[PBEsol ΔSCF on r2SCAN+rVV10 geometries] dried a-SiO2 with strained, exposed Si atoms and 1.4 free OH groups per nm², O atom (in C5H9O2; bonded to C, and to Si of the surface) of reacted tBuCOOH (split into C5H9O2 (on Si) and H (on O)), surface coverage 0.69 nm⁻² (remark: not checked against measurements; one small patch, and a learned potential made the glass; the surface is metastable, as it has a lower form; other products may be lower): core-level O 1s binding-energy shift (relative to O bonded to C in gaseous tBuCOOH) = 1.12 eV
[r²SCAN] amorphous In2O3 (a-In2O3), In atom (bonded to 6 O; to 5 O without the defect; 3.84 Å from the defect) at an O vacancy holding one H (charge +1; as H on metal; the missing O was bonded to 4 In; nearest metals In at 2.2 Å, In at 2.2 Å, In at 2.4 Å, In at 2.6 Å and In at 3.6 Å) (remark: not checked against measurements; a learned potential made the glass; includes a lasting rearrangement of the glass; without the cell's charged background, about 0.2 eV higher per unit of positive charge; with the core hole its sign may differ): initial-state In 1s binding-energy shift (relative to its element's mean in the defect-free film) = -0.01 eV, initial-state In 1s binding-energy shift (relative to the same atom without the defect) = -0.15 eV
[r2SCAN+rVV10] single cobalt atom on the TiN(111) surface capped by a full NH monolayer at the lattice sites of the next nitrogen layer, unreacted adsorbed state (remark: this method missed its lab check; an idealized termination): binding energy against the free atom (positive if bound) = 3.03 eV
[r2SCAN ΔSCF on r2SCAN+rVV10 geometries] hydroxylated m-HfO2(-111) with terminal and bridging OH coverages of 2.3 and 2.3 nm⁻², I atom (in HfI3; bonded to Hf, and to Hf of the surface; one of 2 alike) of reacted HfI4 (split into HfI3 (on Hf and O) and I (on Hf)), surface coverage 0.76 nm⁻² (remark: its lab check passed, but had no case like this; other products may be lower): core-level I 3d5/2 binding energy (from the vacuum level of the adsorbate-free surface, calibrated to one measured line) = 624.44 eV
[r2SCAN ΔSCF on r2SCAN+rVV10 geometries] clean Ir(111), O atom (bonded to Mo, and to Ir of the surface) of intact adsorbed MoOCl4, surface coverage 0.98 nm⁻² (remark: its lab check passed, but had no case like this; partly dissociated, with a bond stretched by over 18%; at best metastable, as a reacted form is lower): core-level O 1s binding energy (from the Fermi level, calibrated to one measured line) = 530.12 eV
[RPBE ΔSCF on r2SCAN+rVV10 geometries] (111)-oriented CoSi2 with a bare surface ending in the atomic planes Si, Co, Si, surface Si atom (bonded to 3 Co and 2 Si, and to C of the adsorbate; 0.1 Å below the adsorbate-free surface's top heavy atom; one of 2 alike) beside intact adsorbed C2H4, surface coverage 0.91 nm⁻² (remark: its lab check passed, but had no case like this): core-level Si 2p3/2 binding energy (from the Fermi level, calibrated to one measured line) = 99.21 eV, core-level Si 2p3/2 binding-energy shift (relative to the substrate's own line) = -0.29 eV
[transition-state theory on CCSD(T)//PBE0-D3(BJ)] gas-phase reaction WHF4 → WF3 + HF (remark: not checked against measurements; the products need a change of spin): log10 of the high-pressure rate constant in s⁻¹ (200 °C) = -7.7, log10 of the high-pressure rate constant in s⁻¹ (300 °C) = -4.0, log10 of the high-pressure rate constant in s⁻¹ (400 °C) = -1.4
[ωB97M-V//r2SCAN+rVV10] bulk MgCl2 [R-3m], etch reaction MgCl2(s) + 2 PMe3(g) → MgCl2(PMe3)2(g) (remark: only r2SCAN+rVV10 has a lab check's verdict): overall reaction energy per atom removed = 0.69 eV
[PBE0-D3(BJ)/SMD//B3LYP-D4] Si-O bond breaking by HF2⁻(aq) in a cluster model of hydrogen silsesquioxane (SiH(OH)2-OSiH3), 3 extra explicit H2O, [etchant] = 1 M, associative pathway (remark: this method missed its lab check): Gibbs energy of the reactant complex relative to the separated reactants (25 °C) = 7.4 kJ/mol, Gibbs energy of the first transition state relative to the separated reactants (Si-F forms, 25 °C) = 41.4 kJ/mol, Gibbs energy of the intermediate relative to the separated reactants (adduct, 25 °C) = 28.7 kJ/mol, Gibbs energy of the second transition state relative to the separated reactants (Si-O breaks and H transfer, 25 °C) = 35.3 kJ/mol, Gibbs energy of the product complex relative to the separated reactants (25 °C) = 5.6 kJ/mol
[ωB97M-V//ωB97X-D3(BJ)] reactant complex of the gas-phase abstraction Rh(EtCp)(chd) + H → Rh(cyclo[C(CH2CH2)CHCHCHCH])(chd) + H2, doublet; chd: 1,3-cyclohexadiene (remark: not checked against measurements): enthalpy at 298 K relative to the separated reactants = -116.7 kJ/mol
[HSE06] ZrO2 in the polar orthorhombic phase (space group Pca2_1, No. 29) with uncompensated V_O on 6.25% of O sites, fully relaxed (zero stress), Zr32O60 supercell, single ferroelectric domain, Voigt axes 1 ∥ long lattice vector and 3 ∥ P counted from fluorite (remark: not checked against measurements): elastic constant C44 = 88 GPa, elastic constant C55 = 84 GPa, elastic constant C66 = 123 GPa
[r2SCAN+rVV10] bare a-InGaZnO4 surface, C atom (bonded to O and Co) of intact adsorbed CoCp(CO)2, surface coverage 0.86 nm⁻² (remark: one small patch, and a learned potential made the glass; a bond of the surface opens): bond length C-O = 1.15 Å, bond length C-Co = 1.72 Å, height above the adsorbate-free surface's top heavy atom = 0.2 Å
[rev-vdW-DF2//r2SCAN+rVV10] HfF4(100) with an extra HfF4 formula unit, reaction Hf* + 4 F* + SiCl4(g) → HfF3Cl(g) + SiFCl3(g) at the added Hf atom (originally bonded to 6 F), surface area of 1.52 nm² per cell (remark: r2SCAN+rVV10 missed its lab check on which materials etch): overall reaction energy per atom removed = 1.11 eV
[PBEsol] diffusion of the Ti self-interstitial along the coincidence interface of C54 TiSi2(001) with Si-terminated 3C-SiC(111), matched at 3:7 surface cells, rotated by 10.7°, SiC strained by 1.6% and 1%, with a the shortest axis and c the longest (remark: the same calculation in r2SCAN missed its lab check; an idealized interface; may depend on the cell's width; the defect's lowest form includes an antisite, and might come apart; a path might leave an antisite behind; not relaxed in its magnetic state): migration barrier (along [110]) = 2.32 eV, migration barrier (in the plane, perpendicular to [110]) = 2.32 eV, migration barrier in the easiest direction minus the bulk's = 1.23 eV, migration barrier in the easiest direction minus the bulk's, plus the segregation energy = -0.68 eV
[RPBE on r2SCAN+rVV10 geometries] one In atom on free-standing pristine monolayer h-BN (remark: not checked against measurements): barrier to pass through the sheet from where it lands = 8.74 eV
[r2SCAN+rVV10//rev-vdW-DF2] Ir(CH2CHCH2)(CO)2* → Ir(CO)2* + CH2CHCH2* on Si-terminated IrSi(011) (lattice parameters b < a < c) (remark: this method puts whole depositions too far uphill): reaction energy (each species adsorbed separately) = -0.94 eV